Calculated properties

KTaTe2 (P6_3/mmc), temperature: 300, doping: 19 | r2SCAN meta-GGA | complexity factor with 10¹⁹ holes per cm³ at 300 K: 5.3 | peak power factor with holes at 300 K for 10 fs: 15.3 μW/(cm K²) | peak power factor with holes at 300 K for 10 fs along the best axis: 20.7 μW/(cm K²) | ratio of the best axis's peak power factor with holes at 300 K to the worst axis's at that doping: 4.2